AlRuY4 in C2/c by r2SCAN → formation energy -0.3 eV per atom
Zn3Mg8Ca3 in Immm by r2SCAN → permittivity at 633 nm (ε1) -17, permittivity at 633 nm (ε2) 9.8
MgTi3Ni4 in R-3m by r2SCAN → plasma frequency 2.92 eV, rms Fermi velocity 2.51 ×10⁵ m/s, resistivity times mean free path 15.8 ×10⁻¹⁶ Ω m², lowest plasma frequency 2.31 eV, highest plasma frequency 3.18 eV, resistivity times mean free path along best axis 13.5 ×10⁻¹⁶ Ω m²
Al2ZrB6 in P6/mmm by r2SCAN → mean Bader charge (Zr) 1.61 e, mean Bader charge (Al) 2.28 e, mean Bader charge (B) -1.03 e
Ti3La2O9 in P6_3/m by r2SCAN → volume 16 Å³ per atom
Ag2AuGaF6 in C2/m by r2SCAN → elastic constant (C46) -5.8 GPa
Gd5Sn3O in P63/mcm by r2SCAN → net magnetic moment 0.0 μB per atom
TaNp3U2N6 in C2/m by r2SCAN → magnetisation 0.61 T, spin polarisation at Fermi level 19 %